Simulation summary

## Ca4PBr5 (C2/m, no. 12), substitutional Ge impurity at the P site (Ge_P), 1 in 4
r²SCAN results
substitution energy E_sub: 2.81 eV

## CdAl2SnO6 (R3, no. 146), neutral vacant Al site (Va_Al) (site 1 of 2), 40-atom cell, from the pure elements
HSE06 results
remark: doubtful: it includes the strain energy of another functional's geometry
formation energy E_f: 12.47 eV

## La2ScPd4Sb3 (P-4m2, no. 115)
PET-OMat-S (machine-learned potential) results
G_Hill: 22.24 GPa
modulus of elasticity (Hill average): 61.42 GPa
stiffness matrix element C11: 121.1 GPa
stiffness matrix element C12: 59.05 GPa
stiffness matrix element C13: 73.40 GPa
stiffness matrix element C33: 119.7 GPa

## ordered Sc0.375In0.375Ga0.25N (Cm, no. 8), neutral In-on-Ga antisite (In_Ga) (5-fold site), 48-atom cell, from the pure elements
PET-OMAD-S (machine-learned potential) results
formation energy E_f: 0.56 eV

## SrNi6P2 (P4/mmm, no. 123), neutral Ni-on-P antisite (Ni_P), 36-atom cell, from the pure elements
PBEsol results
formation energy E_f: 2.26 eV

## TiNb5Mo6 (Immm, no. 71), (001) slab, 6.8 Å film
HISS results
WF: 4.84 eV

## Ta4Mo (I4/m), (100) surface, 14.6 Å film
r2SCAN+D3(BJ) results
surface energy γ: 3.52 J m⁻²

## HfZrSnS6 (R3)
SevenNet-l3i5+D3(BJ) (machine-learned potential) results
G_Hill: 24.31 GPa
modulus of elasticity (Hill average): 61.21 GPa
stiffness matrix element C11: 117.2 GPa
stiffness matrix element C12: 36.42 GPa
stiffness matrix element C13: 17.49 GPa
stiffness matrix element C33: 47.64 GPa

## Ta3B4 (Immm, no. 71), substitutional Pb impurity at the Ta site (Pb_Ta) (7-fold site), 1 in 15
MACE-MPA-0 (machine-learned potential) results
substitution energy E_sub: 6.22 eV

## CaRhBi (Pnma, no. 62), (100) slab, 3.6 Å film
HSE06 results
calculated bandgap energy: 0.47 eV

## CrSi (P4/nmm), (001) surface, 10.3 Å film
LDA results
average DOS within approximately ±0.2 eV of the Fermi level: 0.837 states/eV per atom
DOS spin polarization near EF: -17.06 %
highest spin moment of any atom: 2.094 μB

## SrAgTaS4 (P21/m, no. 11), (100) slab, 11.8 Å film
HSE06 results
IP: 6.62 eV

## SrAgZn2In (Imm2), (100) surface, 8.6 Å film
WC results
WF: 3.48 eV

## Li2PbS2Se (Cmc21, no. 36)
PBEsol results
hole eff. mass (directional harmonic avg.): 0.665 m₀

## Zn6SSe2Te3 (Pm), neutral Zn vacancy (site 3 of 6), 24-atom cell
PBEsol results
remark: doubtful: the moment doesn't fit the electron count, so bands are partly filled on this k-mesh
total spin magnetic moment of the cell: 0.621 μB
highest spin moment of any atom: 0.078 μB

## Cs4RbCuSb2 (R-3m, no. 166), neutral vacant Sb site (Va_Sb), 32-atom cell, from the pure elements
r2SCAN+D3(BJ) results
formation energy E_f: 3.74 eV

## VSn3S3Se5 (Pm, no. 6)
r2SCAN+D3(BJ) results
average DOS within approximately ±0.4 eV of the Fermi level: 0.251 states/eV per atom
DOS spin polarization near EF: 61.15 %
highest spin moment of any atom: 1.342 μB

## KH4MnO2Cl3 (P-1, no. 2), substitutional F impurity at the O site (F_O) (site 2 of 2), 1 in 8
r2SCAN50 results
calculated largest energy gap near the Fermi level: 4.584 eV
calculated electronic gap between occupied and empty levels: 2.827 eV
total spin magnetic moment of the cell: 19 μB
highest spin moment of any atom: 4.503 μB

## TiSi (Cmmm, no. 65)
r²SCAN results
cell length a: 3.630 Å
b-axis lattice constant: 4.178 Å
unit-cell edge length c: 3.805 Å

## Ca2Ru3O8 (P1, no. 1)
r²SCAN results
highest spin moment of any atom: 1.303 μB

## Pd5Sn2 (Ibam), (010) surface, 12.5 Å film
r²SCAN results
average nearest-neighbor distance: 2.654 Å
slab thickness d between the centres of the outermost atoms: 11.75 Å
min. internuclear distance: 2.594 Å

## ZnInPS (R3m, no. 160)
PET-MAD-S 1.6 (machine-learned potential) results
stiffness matrix element C44: 27.33 GPa
ν (Hill average): 0.300
aggregate compressional wave velocity VP: 4.913 km s⁻¹
S-wave velocity of the polycrystalline material: 2.627 km s⁻¹
Debye temperature ΘD from the average sound velocity: 307.6 K

## alpha-Si3N4 (P31c), Cd substituting for Si (site 2 of 2), 1 in 12
TM results
remark: doubtful: it includes the strain energy of another functional's geometry
substitution energy E_sub: 8.45 eV

## LiBeAs (P63mc), (11-20) surface, 9.6 Å film
r2SCAN+D4 results
IP: 4.15 eV

## ordered InP0.5As0.5 (Pmc21, no. 26), substitutional Ga impurity at the In site (Ga_In) (site 2 of 2), 1 in 16
HSE06 results
calculated largest energy gap near the Fermi level: 0.940 eV
calculated electronic gap between occupied and empty levels: 0.940 eV

## Cs3Au2Br (P4/mmm), (110) surface, 8.9 Å film
HSE06 results
surface energy γ: 0.13 J m⁻²

## CaCuBi (P-62m, no. 189)
r2SCAN+D3(BJ)-ATM results
volume per atom: 23.2 A^3/atom

## Si7C3Ge4 (Cm, no. 8), neutral vacant Si site (Va_Si) (site 7 of 7), 42-atom cell
TM results
average DOS within approximately ±0.4 eV of the Fermi level: 0.176 states/eV per atom

## CrGeO4 (I41md), (110) surface, 8.8 Å film
HSE06 results
IP: 8.50 eV

## Ti2CF2 (P-3m1), sheet, 1 layer
rVV10 results
E_f: -2.27 eV atom⁻¹

## Sr6S5Se (C2/m, no. 12)
PET-OMat-S (machine-learned potential) results
E_f: -2.14 eV atom⁻¹

## Cd2ZnSeSTe (Cm, no. 8)
mBEEF results
remark: doubtful: it includes the strain energy of another functional's geometry
E_f: -0.59 eV atom⁻¹